At the r2SCAN+rVV10 level, SnTeSe in C2/m, No. 12 shows a bulk modulus of 29 GPa. According to r2SCAN+rVV10, La4Br5Cl in C2/m has a mean Bader charge (La) of 1.31 e, a mean Bader charge (Br) of -0.79 e and a mean Bader charge (Cl) of -1.28 e.